Calculated properties

- Ge5Si (100) [P21/m], slab thickness 13.8 Å, H-passivated: r²SCAN+SOC surface energy relative to the bulk and H2 molecules 0.467 J/m²
- SnGe3 [C2], (100) surface, 4.2 Å film, hydrogen-capped: LDA (remark: doubtful: it includes the strain energy of another functional's geometry) surface energy relative to the bulk and H2 molecules 0.217 J/m²
- SiSn (100) [Pmna], slab thickness 8.3 Å, H-passivated: HSE06 (remark: doubtful: it includes the strain energy of another functional's geometry) surface energy relative to the bulk and H2 molecules 0.122 J/m²